Calculated properties

hafnium zirconate (space group Pc), complex formed by Sc at the Hf position and W at the Hf position (Sc_Hf–W_Hf), polar orthorhombic phase, Hf and Zr in alternate (001) planes, charge 0, spin 1/2, about C1 symmetry by r2SCAN on HSE06 geometries -> total spin population on the Hf atoms 0.01 electrons, total spin population on the O atoms 0.21 electrons, total spin population on the Sc atoms 0.00 electrons, total spin population on the W atoms 0.73 electrons, total spin population on the Zr atoms 0.04 electrons